compound  space group  case  method  remark  result
O_i near the a-La<sub>2</sub>O<sub>3</sub>/a-SiO<sub>2</sub> interface  -  defect bonded to 2 La and 1 Si at q = +2 and to 2 La and 1 Si at q = -2, located in amorphous La<sub>2</sub>O<sub>3</sub> 4.4 Å from interface 1  HISS  one site in one model; a metastable level in HSE06; includes a wider rearrangement of the stack; the defect moves or rebonds away from this site; its depth differs with its charge; the same calculation in HSE06 missed its lab check  transition level above valence band of amorphous La2O3 (-1/-2) 1.53 eV
amorphous gallium-zinc oxide (1:1 Ga:Zn)  -  Ga atom (with a share of the trapped electrons; neighbours O at 1.87, 1.93 and 2.02 Å; nearest metal Zn at 2.50 Å; 1.72 Å from the defect) at an O vacancy holding one H (charge -1; as H on metal; the missing O was bonded to 2 Ga and 1 Zn; nearest metals Zn at 1.7 Å, Ga at 1.7 Å, Ga at 2.1 Å, Zn at 3.4 Å and Ga at 3.5 Å)  HSE06 ΔSCF on r2SCAN geometries  not checked against measurements; a learned potential made the glass; metals trap two of the electrons; without the cell's charged background, about 0.2 eV higher per unit of positive charge  core-level Ga 2p binding-energy shift (relative to its element's mean in the defect-free film) -0.95 eV
zinc-blende GaSb  F-43m  Na on Ga's site, charge -2, Na relaxed off the site, like an interstitial beside a vacancy, no free-carrier scattering, 1e20 defects/cm³, 300 K, relaxation-time approximation  PBEsol (partly with r2SCAN force constants) + T-matrix and Boltzmann transport  the same calculation in r2SCAN missed its lab check on dopants that give free carriers; the defect's scattering is probably a little low; from a small supercell, whose images affect the defect strongly; the host's gap nearly or wholly closes in this functional  phonon frequency (below which 50% of the heat is carried) 0.70 THz; phonon mean free path (below which 50% of the heat is carried) 400 nm
amorphous mixed oxide of indium, gallium and zinc in the atomic proportions 1:4:1  -  Ga atom (with a share of the trapped electrons; neighbours O at 1.89, 1.90 and 1.93 Å; nearest metal In at 2.76 Å; 2.39 Å from the defect) at interstitial H (charge -1; as a hydroxyl; nearest metals Ga at 2.4 Å, Zn at 2.4 Å, Ga at 2.5 Å, Ga at 2.5 Å and In at 2.8 Å)  r2SCAN  a learned potential made the glass; metals trap two of the electrons, and in HSE06 such forms are almost never as stable as charge +1  gain of s electrons in the atom's sphere (relative to the same atom without the defect) 0.12
the gas-phase ion-pair formation e⁻ + La(NCO)3 → La(NCO)2⁺ + NCO⁻ + e⁻  -  -  r2SCAN-D4//ωB97X-D3(BJ)  not checked against measurements  thermochemical threshold energy at 0 K 7.41 eV
originally adsorbate-free (001) facet of anatase TiO<sub>2</sub> after an uptake of 10.9 HBr per nm²  -  reaction HBr(g) → HBr(surface, split or whole), surface unit cell of 1.28 nm²  rev-vdW-DF2//r2SCAN+rVV10  not checked against measurements; a lower structure may exist; a rebuilt layer, which a real surface needn't reach; the starting surface has a lower form  mean reaction energy (from zero up to this coverage) -0.82 eV; mean reaction energy (from 7.0 per nm² up to this coverage) -0.32 eV
the reaction Sc(CH3NCH2)(N(CH3)2)* → Sc(N(CH3)2)* + CH3NCH2* on Sc/Si-terminated ScSi(010) (axes c < a < b)  -  -  optB88-vdW//rev-vdW-DF2  the same calculation in rev-vdW-DF2 missed its lab check  activation barrier from the adsorbed reactant 2.04 eV
Si<sub>2</sub>N<sub>2</sub>O/Si(001) interface  -  N atom (bonded to 3 Si at 1.69 to 1.78 Å; 4.3 Å from the defect's centre; 1.7 Å into the amorphous Si2N2O from the interface) at an N vacancy (charge +1; 0.7 Å into the amorphous Si2N2O from the interface) in a stack  PBEsol ΔSCF on HSE06 geometries  atoms' shifts narrowly missed their lab check; one small model of the interface; atoms move off their sites; not converged with the cell's size  core-level N 1s binding-energy shift (relative to the mean line inside the amorphous Si2N2O without the defect) -0.19 eV; initial-state part of the N 1s shift (relative to the mean line inside the amorphous Si2N2O without the defect) 0.01 eV
orthorhombic TiAl<sub>2</sub>  Cmmm, #65  titanium atoms randomly occupying aluminum lattice sites, orientational average without atomic motion, starting from ferromagnetic order, defects on 9% of aluminum positions or 6.2 out of 100 sites in the crystal  PBEsol + Kubo-Greenwood  relaxed without spin  residual resistivity of one spin channel alone (spin parallel to the starting moments) 270 μΩ cm; residual resistivity of one spin channel alone (spin antiparallel to the starting moments) 260 μΩ cm
clean surface of Al<sub>2</sub>O<sub>3</sub> in the amorphous phase  -  C atom (bonded to H and 2 C; C-C 1.39 Å) of intact adsorbed pyridine, 0.90 nm⁻² coverage  HSE06 ΔSCF on r2SCAN+rVV10 geometries  one small patch, and a learned potential made the glass; a bond of the surface opens; less sure, as electrons probably drifted into a level that the hole pulls down  core-level C 1s binding energy (from the vacuum level of the adsorbate-free surface, calibrated to one measured line) 292.50 eV
the reaction TiF4(g) + 12 SiH2I2(g) → TiSi2(s) + 6 SiI4(g) + 4 SiH3F(g) + 6 H2(g)  -  -  rev-vdW-DF2  this method missed its lab check, putting depositions too far uphill  electronic reaction energy -0.75 eV; reaction free energy with each gas at 1 bar (200 °C) -1.39 eV; reaction free energy with each gas at 1 bar (300 °C) -1.49 eV; reaction free energy with each gas at 1 bar (400 °C) -1.62 eV
monoclinic ZrO<sub>2</sub>  P2<sub>1</sub>/c, #14  Mg replacing Zr next to Nb replacing Zr, charge -2, spin 1/2, about C1 symmetry, nucleus: Nb with 7 O at 1.99 to 2.28 Å, part of the defect and with the most spin  r2SCAN on HSE06 geometries  not checked against measurements  quadrupole coupling eQVzz/h of ⁹³Nb 116 MHz
AlN  P63mc  Be on Al's site at the threading mixed (a+c) dislocation, Burgers vector 1/3⟨11-23⟩, line along [0001], glide plane (1-100), lowest core structure found, one defect per 10.0 Å of line  r2SCAN  this method missed its lab check in Si; may not be converged with the cell's size  binding energy to the dislocation (positive if they attract, charge -1) 2.09 eV; binding energy to the dislocation (positive if they attract, charge 0) 2.75 eV
amorphous HfO2 with 6.7 OH per nm²  -  surface O atom (bonded to 2 H and Hf; donating an H bond to O; 3.0 Å below the adsorbate-free surface's top heavy atom) beside reacted SiBr4 (split into Br3Si (on O) and Br (on Hf)), coverage 0.84 per nm²  r2SCAN ΔSCF on r2SCAN+rVV10 geometries  its lab check passed, but had no case like this; one small patch, and a learned potential made the glass; other products may be lower  core-level O 1s binding energy (from the vacuum level of the adsorbate-free surface, calibrated to one measured line) 537.39 eV; core-level O 1s binding-energy shift (relative to the substrate's own line) 3.04 eV; initial-state part of the O 1s shift (relative to the substrate's own line) 1.49 eV; final-state (screening) part of the O 1s shift (relative to the substrate's own line) 1.55 eV
reaction Cu(hfac)(cod)* + O* → Cu(cod)* + CF3C(O)2CHC(CF3)O* on Cu(111)  -  cod: 1,5-cyclooctadiene, hfac: hexafluoroacetylacetonate  RPBE//rev-vdW-DF2  this method puts whole depositions too far uphill  reaction energy (each species adsorbed separately) 0.34 eV
InAlP2  P-4m2  Ta on In's site  DD-RSH-CAM  -  distance from the Ta atom to its nearest neighbour, P (charge +2) 2.40 Å; displacement of the Ta atom from the lattice site (charge +2) 0.02 Å; distance from the Ta atom to its nearest neighbour, P (charge +1) 2.42 Å; displacement of the Ta atom from the lattice site (charge +1) 0.01 Å; distance from the Ta atom to its nearest neighbour, P (charge 0) 2.45 Å; displacement of the Ta atom from the lattice site (charge 0) 0.01 Å
W substituting for Ni at the coincidence interface of NiAl(110) with two sheets of graphene  -  one solute atom per 1.04 nm², matched at 9:20 surface cells, rotated by 30°, graphene strained by 0.8% and -1.2%  RPBE+D4  not checked against measurements; an idealized interface, with no sites tried inside the graphene  segregation energy from a substitutional site in bulk NiAl (negative if bound) (most stable site) -0.14 eV
H-decorated •Ge≡Ge_3 center in the near-interface region of a SiO<sub>2</sub>/Ge(001) stack  -  1.0 Å deep in Ge, measured from interface 2  HSE06  one site in one model  net spin moment (charge state 0) 0.00 μB
amorphous indium-zinc oxide (1:1 In:Zn)  -  O atom (bonded to 1 In and 3 Zn at 1.93 to 2.15 Å), quenched structure 7, no defects  r2SCAN  such values missed their lab check; a learned potential made the glass  quadrupole coupling C_Q of ¹⁷O -1.96 MHz; field-gradient asymmetry η 0.57
N vacancy plus S close to the interface between SiO<sub>2</sub> and a polar face of GaN  -  at a depth of 1.3 Å in GaN, measured from interface 1 between its Ga face (0001) and SiO<sub>2</sub>  TASK  one site in one model; the defect moves or rebonds away from this site; the same calculation in HSE06 missed its lab check  transition level above valence band of GaN (+1/0) 2.68 eV
H-capped diamond(111) (one H on every first-layer C) with adsorbed BCl<sub>3</sub>  -  coverage 1.14 × 10¹⁴ cm⁻², molecular state  r2SCAN+rVV10  -  deformation energy of the surface 0.00 eV; deformation energy of the adsorbate 0.00 eV; interaction energy of the deformed adsorbate and surface -0.33 eV; nonlocal dispersion term of the adsorption energy -0.26 eV; zero-point energy change on adsorption 0.01 eV; highest harmonic wavenumber of the adsorbate 944 cm-1
amorphous Al2SiO5  -  one Ne atom, at one cell's lowest site, centred 2.49 Å from the nearest atom of the undisturbed glass, closest contact Ne to O 2.69 Å  PBE0-D3(BJ) on r2SCAN+rVV10 geometries  not checked against measurements; a learned potential made the glass; bonds of the glass change; counted from a lower form of the glass  solution energy (from the free gas, negative if bound) 0.16 eV
the bcc W(001) / 3.3 O atoms per nm² / bcc W(001) junction  -  listed from the bottom up, close-packed rows parallel  r2SCAN + Landauer transport  this method missed its lab check on sharp joins of pure metals; an idealized interface; it has moments that may be an artifact  specific resistance 0.553 fΩ m²; mean electron reflection probability 32.9 %; Landauer conductance per area 0.5946 ×10¹⁵ S/m²
nitrogen on the oxygen site near the interface of a-Al<sub>2</sub>O<sub>3</sub> on a-InGaZnO<sub>4</sub>  -  0.4 Å into the amorphous Al2O3 from interface 2, at a site bonded to 2 Al + 2 In, Fermi level at the VBM of amorphous InGaZnO4, against N2 molecules and O2 molecules  HSE06  one site in one model; includes a wider rearrangement of the stack; not converged with the cell's size; not checked against measurements  formation energy (charge +3) -0.54 eV
clean Mo(110)  -  band of the antisymmetric deformation of CH3 bonded to three Mo (mixed with the umbrella of CH3 bonded to three Mo; the lower in wavenumber of 2 such; one mode per cell) at the reacting site after the step Pt(MeCp)Me3 → Pt(MeCp)Me2* + Me*, 1.1 nm² supercell  rev-vdW-DF2  not checked against measurements; other bonds also changed, which the equation doesn't show; the product may have lower forms  infrared intensity (per cell, field normal to the surface) 2.1 km/mol
ScAl  Pm-3m  S trapped at a vacancy of Sc  PBEsol on rescaled r2SCAN geometries  not checked against measurements  log10 of the vacancies per host atom needed to trap half of the S (100 °C) -12.8; log10 of the vacancies per host atom needed to trap half of the S (400 °C) -7.7; log10 of the vacancies per host atom needed to trap half of the S (800 °C) -5.4
α-cristobalite SiO2(101) with 4.9 single silanols per nm²  -  loss peak (mostly the symmetric C-H stretch of CH3 bonded to Si) in the infrared difference spectrum (after less before, reacting groups only, field normal to the surface, 20 cm-1 line width) of the step O-SiMe3* + AlMe3 → O-AlMe2* + SiMe4 (earlier: SiMe3(NMe2) binds at O-H and loses NMe2 as HNMe2), 1.6 nm² cell  r2SCAN+rVV10  such values missed their lab check in r2SCAN+rVV10; the product may have lower forms  harmonic wavenumber 3010 cm-1
amorphous In2O3  -  one H2 molecule, at one cell's bottleneck, in a ring of 3 In and 3 O atoms, centred 1.84 Å from the nearest atom of the undisturbed glass, closest contact H to O 1.87 Å  transition-state theory on r2SCAN+rVV10  not checked against measurements; a learned potential made the glass; for the intact gas, which may also react with the glass; a lower path may be missing; uncertain by an order of magnitude or more; a real film may be far more permeable  log10 of the permeability in mol/(m s Pa) (that cell's, dilute gas, 25 °C) -51.9; log10 of the permeability in mol/(m s Pa) (that cell's, dilute gas, 200 °C) -37.8; log10 of the permeability in mol/(m s Pa) (that cell's, dilute gas, 400 °C) -30.7
amorphous mixed oxide of indium, gallium and zinc in the atomic proportions 4:1:1  -  In atom (bonded to 6 O; to 5 O without the defect; 2.72 Å from the defect) at interstitial H (charge -1; as a hydroxyl; nearest metals Zn at 2.4 Å, In at 2.6 Å, In at 2.7 Å, In at 3.0 Å and In at 3.3 Å)  r2SCAN  such values missed their lab check, which had only other elements; a learned potential made the glass; metals trap two of the electrons, and in HSE06 such forms are almost never as stable as charge +1; includes a lasting rearrangement of the glass  quadrupole coupling C_Q of ¹¹⁵In -114 MHz; field-gradient asymmetry η 0.35
Al8SbAs7  F-43m  Ba on Al's site, an ordered alloy, on the 16e site with 4 As neighbours at a mean 2.48 Å, in the growth that favours it most, with chemical potentials relative to the elements of -2.39 eV for Ba and -0.4 eV for Al  r2SCAN with HSE06 band edges  not converged with the cell's size; the defect may not keep this charge in a larger cell; not checked against measurements  formation energy with Fermi level at valence band top (charge +1) 3.66 eV
wz-GaN:Mg,Ge with 4.17% Mg and 4.17% Ge as percentages of all cation sites  -  stress-free, single Ga<sub>44</sub>Mg<sub>2</sub>Ge<sub>2</sub>N<sub>48</sub> special quasirandom structure, lowest-barrier path found without constraints for polarization reversal in 48 formula units  LDA  not checked against measurements  switching barrier 115.8 meV per formula unit
reaction of [Hf(OH)<sub>4</sub>(H<sub>2</sub>O)<sub>2</sub>] with C<sub>5</sub>H<sub>9</sub>NO<sub>2</sub> in water to give [Hf(C<sub>5</sub>H<sub>9</sub>NO<sub>2</sub>)(OH)<sub>4</sub>(H<sub>2</sub>O)] and H<sub>2</sub>O  -  ligand, in any protonation state: L-prolinate  LC-ωPBE-D3(BJ)/SMD//B3LYP-D4 with no outer waters  not checked against measurements, and ωB97M-V/SMD's mean absolute error on binding constants is 9.3 log units  log10 of the equilibrium constant at 25 °C 3.2